Simulation summary

With HSE06 on r2SCAN geometries, we obtain for an H atom (of a hydroxyl; nearest O at 0.977 and 1.98 Å; its O has In at 2.14 Å (which has 5 O), In at 2.20 Å (6 O)) at interstitial H (charge +1; as a hydroxyl; nearest metals In at 2.6 Å, Ga at 2.7 Å, In at 2.7 Å, In at 3.3 Å and In at 3.4 Å) in amorphous phase of In-Ga-Zn-O with 10:1:1 cation stoichiometry (remark: such values missed their lab check, which had only other elements; a learned potential made the glass; includes a lasting rearrangement of the glass) a ²H quadrupolar coupling constant (C_Q) of 0.261 MHz and a η_Q of 0.09.

With HSE06 on r2SCAN geometries, we obtain for an H atom (of a hydroxyl; nearest O at 1.025 and 1.49 Å; its O has Ga at 1.99 Å (which has 4 O), In at 2.25 Å (5 O), In at 2.30 Å (6 O)) at interstitial H (charge -1; as a hydroxyl; nearest metals In at 2.6 Å, In at 2.7 Å, Ga at 2.7 Å, In at 2.8 Å and In at 3.0 Å) in amorphous In-Ga-Zn oxide (In:Ga:Zn = 2:1:2) (remark: such values missed their lab check, which had only other elements; a learned potential made the glass; it may ionize in a larger cell; metals trap two of the electrons, and in HSE06 such forms are almost never as stable as charge +1; includes a lasting rearrangement of the glass) a ²H quadrupolar coupling constant (C_Q) of 0.141 MHz and a η_Q of 0.12.

With r2SCAN meta-GGA, we obtain for an H atom (neighbours Ga at 1.56 Å (which has 3 O); nearest O at 2.35 and 2.43 Å) at an O vacancy holding one H (charge -1; as H on metal; the missing O was bonded to 1 In and 2 Ga; nearest metals Ga at 1.7 Å, In at 1.8 Å, Ga at 2.2 Å, Ga at 3.2 Å and Ga at 3.3 Å) in amorphous indium-gallium oxide (1:5 In:Ga) (remark: such values missed their lab check, which had only other elements; a learned potential made the glass; metals trap two of the electrons, and in HSE06 such forms are almost never as stable as charge +1) a ²H quadrupolar coupling constant (C_Q) of 0.071 MHz and a η_Q of 0.12.

With LAK on r2SCAN geometries, we obtain for an H atom (neighbours In at 1.89 Å (which has 5 O), In at 1.98 Å (5 O); nearest O at 2.74 and 2.77 Å) at an O vacancy holding one H (charge +1; as H on metal; the missing O was bonded to 4 In; nearest metals In at 2.3 Å, In at 2.4 Å, In at 2.5 Å, In at 2.6 Å and In at 3.5 Å) in amorphous In2O3 (remark: such values missed their lab check, which had only other elements; a learned potential made the glass) a ²H quadrupolar coupling constant (C_Q) of 0.062 MHz and a η_Q of 0.07.

Calculations on an H atom (neighbours Ga at 1.87 Å (which has 4 O), In at 1.95 Å (5 O); nearest O at 2.40 and 2.56 Å) at interstitial H (charge -1; as H on metal; nearest metals Ga at 1.9 Å, In at 1.9 Å, Ga at 3.0 Å, Ga at 3.2 Å and Ga at 3.3 Å) in amorphous phase of In-Ga-Zn-O with 2:3:1 cation stoichiometry with HSE06 on r2SCAN geometries (remark: such values missed their lab check, which had only other elements; a learned potential made the glass; usually not the lowest form at this charge; the sign means little, as η is near 1) yield a ²H quadrupolar coupling constant (C_Q) of 0.029 MHz and a η_Q of 0.98.

With HSE06 on r2SCAN geometries, we obtain for an H atom (neighbours In at 1.81 Å (which has 4 O), Zn at 1.94 Å (3 O), Zn at 2.20 Å (4 O); nearest O at 2.57 and 2.64 Å) at an O vacancy holding two H (charge +2; as one H on metal and a hydroxyl; the missing O was bonded to 1 In and 3 Zn; nearest metals In at 1.9 Å, Zn at 2.2 Å, Zn at 2.2 Å, Zn at 2.3 Å and In at 3.3 Å) in amorphous In-Zn oxide (In:Zn = 1:3) (remark: such values missed their lab check, which had only other elements; a learned potential made the glass) a ²H quadrupolar coupling constant (C_Q) of 0.045 MHz and a η_Q of 0.58.

With r2SCAN meta-GGA, we obtain for an H atom (neighbours Zn at 1.64 Å (which has 3 O), Zn at 1.68 Å (3 O); nearest O at 2.86 and 2.88 Å) at an O vacancy holding two H (charge +2; as one H on metal and a hydroxyl; the missing O was bonded to 4 Zn; nearest metals Zn at 1.8 Å, Zn at 2.1 Å, Zn at 2.7 Å, Zn at 2.9 Å and Ga at 3.5 Å) in amorphous In-Ga-Zn oxide (In:Ga:Zn = 1:3:6) (remark: such values missed their lab check, which had only other elements; a learned potential made the glass) a ²H quadrupolar coupling constant (C_Q) of 0.065 MHz and a η_Q of 0.43.

Calculations on an H atom (neighbours Zn at 1.64 Å (which has 3 O), In at 1.85 Å (5 O); nearest O at 2.36 and 2.66 Å) at an O vacancy with one H 4.0 Å away (charge -1; as H on metal; the missing O was bonded to 2 In and 2 Zn; the metals nearest to the vacant site are Ga at 1.6 Å, In at 1.6 Å, Zn at 2.1 Å, Ga at 3.2 Å and Zn at 3.4 Å) in amorphous phase of In-Ga-Zn-O with 3:1:1 cation stoichiometry with LAK on r2SCAN geometries (remark: such values missed their lab check, which had only other elements; a learned potential made the glass; it may ionize in a larger cell; metals trap two of the electrons, and in HSE06 such forms are almost never as stable as charge +1) yield a ²H quadrupolar coupling constant (C_Q) of 0.092 MHz and a η_Q of 0.03.

With HSE06 on r2SCAN geometries, we obtain for an H atom (neighbours Ga at 1.77 Å (which has 4 O), Ga at 1.77 Å (3 O); nearest O at 2.50 and 2.52 Å) at an O vacancy holding two H (charge +2; as one H on metal and a hydroxyl; the missing O was bonded to 2 Ga and 1 Zn; nearest metals Ga at 1.7 Å, Ga at 1.9 Å, Zn at 2.3 Å, Zn at 2.7 Å and Ga at 3.4 Å) in amorphous gallium-zinc oxide (1:1 Ga:Zn) (remark: such values missed their lab check, which had only other elements; a learned potential made the glass) a ²H quadrupolar coupling constant (C_Q) of 0.075 MHz and a η_Q of 0.10.

With LAK on r2SCAN geometries, we obtain for an H atom (neighbours Ga at 1.55 Å (which has 3 O); nearest O at 2.56 and 2.57 Å) at interstitial H (charge -1; as H on metal; nearest metals Ga at 1.5 Å, Ga at 2.5 Å, Ga at 2.8 Å, Ga at 2.9 Å and Ga at 2.9 Å) in amorphous Ga-Zn oxide (Ga:Zn = 5:1) (remark: such values missed their lab check, which had only other elements; a learned potential made the glass; usually not the lowest form at this charge; includes a lasting rearrangement of the glass) a ²H quadrupolar coupling constant (C_Q) of 0.087 MHz and a η_Q of 0.06.

With r2SCAN meta-GGA, we obtain for an H atom (neighbours In at 1.89 Å (which has 4 O), In at 2.07 Å (6 O); nearest O at 2.52 and 2.53 Å) at an O vacancy holding two H (charge 0; as two H on metals; the missing O was bonded to 2 In and 2 Zn; nearest metals Zn at 2.0 Å, In at 2.1 Å, Zn at 2.5 Å, In at 2.7 Å and In at 3.4 Å) in amorphous In-Zn oxide (In:Zn = 1:1) (remark: such values missed their lab check, which had only other elements; a learned potential made the glass; the structure isn't a minimum in HSE06) a ²H quadrupolar coupling constant (C_Q) of 0.037 MHz and a η_Q of 0.86.

With HSE06 on r2SCAN geometries, we obtain for an H atom (neighbours Ga at 1.56 Å (which has 4 O); nearest O at 2.52 and 2.63 Å) at an O vacancy with one H 3.0 Å away (charge -1; as H on metal; the missing O was bonded to 3 Ga; the metals nearest to the vacant site are Ga at 1.0 Å, Ga at 1.8 Å, Ga at 2.5 Å, Ga at 3.0 Å and Ga at 3.2 Å) in amorphous Ga2O3 (remark: such values missed their lab check, which had only other elements; a learned potential made the glass; metals trap two of the electrons; includes a lasting rearrangement of the glass) a ²H quadrupolar coupling constant (C_Q) of 0.073 MHz and a η_Q of 0.09.

Calculations on an H atom (neighbours Zn at 1.65 Å (which has 3 O), Ga at 1.73 Å (4 O); nearest O at 2.43 and 2.55 Å) at interstitial H (charge -1; as H on metal; nearest metals Zn at 1.6 Å, Ga at 1.7 Å, Ga at 3.5 Å, In at 3.5 Å and In at 3.6 Å) in amorphous phase of In-Ga-Zn-O with 1:1:2 cation stoichiometry with r2SCAN meta-GGA (remark: such values missed their lab check, which had only other elements; a learned potential made the glass; usually not the lowest form at this charge) yield a ²H quadrupolar coupling constant (C_Q) of 0.084 MHz and a η_Q of 0.12.

With r2SCAN meta-GGA, we obtain for an H atom (neighbours Ga at 1.70 Å (which has 2 O), In at 2.14 Å (5 O); nearest O at 2.39 and 2.70 Å) at an O vacancy holding one H (charge -1; as H on metal; the missing O was bonded to 3 In and 1 Ga; nearest metals Ga at 1.5 Å, In at 2.4 Å, In at 2.4 Å, In at 2.5 Å and Ga at 3.6 Å) in amorphous In-Ga oxide (In:Ga = 1:1) (remark: such values missed their lab check, which had only other elements; a learned potential made the glass; it may ionize in a larger cell; metals trap two of the electrons, and in HSE06 such forms are almost never as stable as charge +1) a ²H quadrupolar coupling constant (C_Q) of 0.055 MHz and a η_Q of 0.11.

With HSE06 on r2SCAN geometries, we obtain for an H atom (neighbours Zn at 1.66 Å (which has 3 O), Zn at 1.78 Å (4 O), Zn at 1.86 Å (4 O); nearest O at 2.61 and 2.64 Å) at interstitial H (charge -1; as H on metal; nearest metals Zn at 1.7 Å, Zn at 1.8 Å, Zn at 1.9 Å, Ga at 3.5 Å and In at 3.5 Å) in amorphous phase of In-Ga-Zn-O with 2:1:3 cation stoichiometry (remark: such values missed their lab check, which had only other elements; a learned potential made the glass; usually not the lowest form at this charge; includes a lasting rearrangement of the glass) a ²H quadrupolar coupling constant (C_Q) of -0.050 MHz and a η_Q of 0.83.

With LAK on r2SCAN geometries, we obtain for an H atom (of a hydroxyl; nearest O at 1.026 and 1.53 Å; its O has Zn at 1.98 Å (which has 4 O), Zn at 2.12 Å (5 O), In at 2.21 Å (6 O)) at interstitial H (charge +1; as a hydroxyl; nearest metals Zn at 2.5 Å, Zn at 2.5 Å, In at 2.7 Å, In at 2.7 Å and In at 2.8 Å) in amorphous indium-zinc oxide (5:1 In:Zn) (remark: such values missed their lab check, which had only other elements; a learned potential made the glass) a ²H quadrupolar coupling constant (C_Q) of 0.134 MHz and a η_Q of 0.05.

Calculations on an H atom (neighbours Ga at 1.68 Å (which has 3 O), Ga at 1.73 Å (3 O); nearest O at 2.69 and 2.82 Å) at an O vacancy holding one H (charge +1; as H on metal; the missing O was bonded to 3 Ga; nearest metals Ga at 1.6 Å, Ga at 2.2 Å, Ga at 2.7 Å, Zn at 3.2 Å and Ga at 3.5 Å) in amorphous gallium-zinc oxide (2:1 Ga:Zn) with r2SCAN meta-GGA (remark: such values missed their lab check, which had only other elements; a learned potential made the glass) yield a ²H quadrupolar coupling constant (C_Q) of 0.062 MHz and a η_Q of 0.58.

With LAK on r2SCAN geometries, we obtain for an H atom (of a hydroxyl; nearest O at 0.980 and 1.83 Å; its O has Zn at 2.00 Å (which has 4 O), In at 2.26 Å (5 O), In at 2.34 Å (6 O)) at interstitial H (charge -1; as a hydroxyl; nearest metals In at 2.4 Å, Zn at 2.4 Å, In at 2.5 Å, Ga at 2.6 Å and In at 3.1 Å) in amorphous phase of In-Ga-Zn-O with 3:2:1 cation stoichiometry (remark: such values missed their lab check, which had only other elements; a learned potential made the glass; metals trap two of the electrons, and in HSE06 such forms are almost never as stable as charge +1) a ²H quadrupolar coupling constant (C_Q) of 0.247 MHz and a η_Q of 0.04.

Calculations on an H atom (of a hydroxyl; nearest O at 0.973 and 2.23 Å; its O has Ga at 1.86 Å (which has 5 O), In at 2.28 Å (5 O)) at interstitial H (charge +1; as a hydroxyl; nearest metals Ga at 2.5 Å, In at 2.9 Å, In at 2.9 Å, Ga at 3.0 Å and Ga at 3.2 Å) in amorphous indium-gallium oxide (1:2 In:Ga) with r2SCAN meta-GGA (remark: such values missed their lab check, which had only other elements; a learned potential made the glass; the structure isn't a minimum in HSE06) yield a ²H quadrupolar coupling constant (C_Q) of 0.272 MHz and a η_Q of 0.06.

With LAK on r2SCAN geometries, we obtain for an H atom (neighbours Zn at 1.62 Å (which has 3 O), In at 2.14 Å (6 O); nearest O at 2.55 and 2.73 Å) at an O vacancy holding one H (charge -1; as H on metal; the missing O was bonded to 3 In and 1 Zn; nearest metals In at 1.9 Å, Zn at 2.2 Å, In at 2.3 Å, In at 2.5 Å and Ga at 3.2 Å) in amorphous phase of In-Ga-Zn-O with 4:1:1 cation stoichiometry (remark: such values missed their lab check, which had only other elements; a learned potential made the glass; it may ionize in a larger cell; metals trap two of the electrons, and in HSE06 such forms are almost never as stable as charge +1) a ²H quadrupolar coupling constant (C_Q) of 0.051 MHz and a η_Q of 0.36.

With HSE06 on r2SCAN geometries, we obtain for an H atom (of a hydroxyl; nearest O at 0.970 and 2.11 Å; its O has Zn at 2.06 Å (which has 5 O), Zn at 2.07 Å (4 O), Zn at 2.10 Å (3 O)) at interstitial H (charge -1; as a hydroxyl; nearest metals Zn at 2.3 Å, Zn at 2.3 Å, Zn at 2.4 Å, Zn at 2.4 Å and Zn at 2.5 Å) in amorphous gallium-zinc oxide (1:5 Ga:Zn) (remark: such values missed their lab check, which had only other elements; a learned potential made the glass; it may ionize in a larger cell; metals trap two of the electrons, and in HSE06 such forms are almost never as stable as charge +1; includes a lasting rearrangement of the glass) a ²H quadrupolar coupling constant (C_Q) of 0.275 MHz and a η_Q of 0.01.

Calculations on an H atom (neighbours Ga at 1.63 Å (which has 3 O), In at 1.95 Å (4 O); nearest O at 2.55 and 2.70 Å; H at 2.15 Å) at an O vacancy holding two H (charge 0; as two H on metals; the missing O was bonded to 2 In and 2 Ga; nearest metals Ga at 2.0 Å, Ga at 2.0 Å, In at 2.6 Å, In at 2.6 Å and Ga at 3.5 Å) in amorphous indium-gallium oxide (2:1 In:Ga) with r2SCAN meta-GGA (remark: such values missed their lab check, which had only other elements; a learned potential made the glass) yield a ²H quadrupolar coupling constant (C_Q) of 0.072 MHz and a η_Q of 0.28.

Calculations on an H atom (of a hydroxyl; nearest O at 0.977 and 1.74 Å; its O has Zn at 1.98 Å (which has 4 O), In at 2.09 Å (5 O), In at 2.52 Å (6 O)) at interstitial H (charge -1; as a hydroxyl; nearest metals In at 2.4 Å, In at 2.5 Å, In at 2.6 Å, Zn at 2.6 Å and In at 2.9 Å) in amorphous indium-zinc oxide (2:1 In:Zn) with HSE06 on r2SCAN geometries (remark: such values missed their lab check, which had only other elements; a learned potential made the glass; the structure isn't a minimum in HSE06; it may ionize in a larger cell; metals trap two of the electrons, and in HSE06 such forms are almost never as stable as charge +1; includes a lasting rearrangement of the glass) yield a ²H quadrupolar coupling constant (C_Q) of 0.250 MHz and a η_Q of 0.06.

Calculations on an H atom (neighbours Zn at 1.65 Å (which has 3 O), In at 2.00 Å (5 O), In at 2.17 Å (4 O); nearest O at 2.61 and 2.86 Å) at an O vacancy holding two H (charge +2; as one H on metal and a hydroxyl; the missing O was bonded to 2 In and 1 Zn; nearest metals Zn at 1.9 Å, In at 2.0 Å, In at 2.0 Å, In at 3.2 Å and Zn at 3.9 Å) in amorphous In-Zn oxide (In:Zn = 1:2) with HSE06 on r2SCAN geometries (remark: such values missed their lab check, which had only other elements; a learned potential made the glass) yield a ²H quadrupolar coupling constant (C_Q) of 0.051 MHz and a η_Q of 0.85.